Calculated properties

FeRh₂Se₄ [#12] / HSE06 hybrid DFT / m_h* in the heaviest direction: 1.2 mₑ / hole density-of-states effective mass: 1.6 mₑ / 300 K effective density of valence-band states N_V: 5.3e+19 cm⁻³